Calculations on CsBaFe₂Br₈ (space group P1, no. 1) with r2SCAN+U+rVV10 yield an average volume of cesium atoms by Bader partitioning of 40.0 Å³, an average volume of barium atoms by Bader partitioning of 27.4 Å³, an average volume of iron atoms by Bader partitioning of 13.3 Å³ and an average volume of bromine atoms by Bader partitioning of 40.6 Å³.
With DFT (r2SCAN), we obtain for BaSrNi₂P₂ (space group P3̄m1, no. 164) a net magnetization of 0.0 Bohr magnetons per atom.
With DFT (r2SCAN), we obtain for Zr₃CuC (space group Cmcm, no. 63) a width of the photon-energy range with hyperbolic dispersion of 0.00 eV and a ⟨ε_2^inter⟩ (800–2500 nm) of 36.
Calculations on Sr₂Pd₄Sn₃ (space group Cmce, no. 64) with DFT (r2SCAN) yield a reflectivity for light of wavelength 450 nm of 43 %, a reflectivity for light of wavelength 550 nm of 55 %, a reflectivity for light of wavelength 633 nm of 63 % and a reflectivity for light of wavelength 650 nm of 64 %.
Calculations on Ba₃LaZn₄ (space group P4/mmm, no. 123) with DFT (r2SCAN) yield a formation energy from the elements of -0.2 eV atom⁻¹.
With DFT (r2SCAN), we obtain for Nb₆IrAl (space group Pm3̄, no. 200) an atomic volume of 17 A^3/atom.
With DFT (r2SCAN), we obtain for Sr₂RhO₅ (space group Pnma, no. 62) a c-axis hole mass m_h,c of 8.0 m_e, a b-axis hole effective mass of 16 m_e and a hole eff. mass (a direction) of 21 m_e.
With DFT (r2SCAN), we obtain for Mg₂Ni₃Si₂ (space group Pmma, no. 51) a Ni 3d electron count per atom (filled states) of 9.0, a normalized first moment of the occupied Ni 3d projected density of states about E_F of -2.29 eV, a Si 3p electron count per atom (filled states) of 3.6 and a normalized first moment of the occupied Si 3p projected density of states about E_F of -3.78 eV.